DFT results

HSE06 predicts that Al₃Ni₂Rh [P4/mmm, tetragonal] has a calculated band gap of 0.0 eV.
OFR2 gives a (100) slab of BCPdY (approximately 9 Å thick, indexed in the ordered unit cell, with Rh on the outermost Pd sites) a calculated band gap of 0.0 eV.
PBEsol predicts that the (110) surface of Ti2V2Ir [I4/mmm] (4.3 Å film) has a calculated band gap of 0.0 eV.
PBEsol gives the (100) face of OSU [P4/nmm, tetragonal] (7.5 Å thick film) (remark: doubtful) a calculated band gap of 0.0 eV.
evGW@r²SCAN gives Bi₂O₇Te₂ [C2/m, monoclinic] a calculated band gap of 4.2 eV.
HSE06 gives the (11-20) face of Cu₂GaNiSc₄ [R-3m, rhombohedral] (11.4 Å thick film) a calculated band gap of 0.0 eV.
r2SCAN predicts that Al₅Co₂Ni₂Rh [Amm2, orthorhombic] has a calculated band gap of 0.0 eV.
HSE12s predicts that the (11-20) face of CHf₂In [R3m, rhombohedral] (8.2 Å thick film) has a calculated band gap of 0.0 eV. As measured, bulk CHf2In (211 MAX phase, P63/mmc) has a band gap of 0 eV (a metal, no gap).
r2SCAN gives the (110) face of Mn₄Nb₅W [P4/mmm, tetragonal] (4.3 Å thick film) a calculated band gap of 0.0 eV.
HISS predicts that the (100) face of EuGa₄ [I4/mmm, tetragonal] (4.3 Å thick film) has a calculated band gap of 0.0 eV.
HSE06 gives Au₂Pd₂Ti₃Zr₅ [Imm2, orthorhombic] a calculated band gap of 0.0 eV.
HSE12 predicts that the (100) surface of CsCaMnCl6 [C2] (3.5 Å film) has a calculated band gap of 2.7 eV.
AM05 predicts that the (10-10) face of Pd₂SiY [P6₃/mmc, hexagonal] (7.3 Å thick film) has a calculated band gap of 0.0 eV.
vdW-DF-C09 predicts that Ba₂FN₂ [C2/c, monoclinic] has a calculated band gap of 0.0 eV.
HISS gives the (001) face of CuS₂Y [P2₁2₁2₁, orthorhombic] (6.2 Å thick film) a calculated band gap of 3.0 eV.
LDA predicts that the (10-10) surface of YAuSi [P-62m] (6.0 Å film) has a calculated band gap of 0.0 eV.